Computed values

Compound & Method & Remark & Interfacial work of separation [J m-2] & Effective work of adhesion min(W_sep, 2γ_metal) [J m-2] & Equilibrium wetting angle θ_eq [degrees] \\
\hline
Pd(111)/Hf-terminated SrHfO3(101) & r2SCAN+rVV10 & this method failed a lab check: a work of adhesion's change between two substrates & 1.48 & 1.48 & 103 \\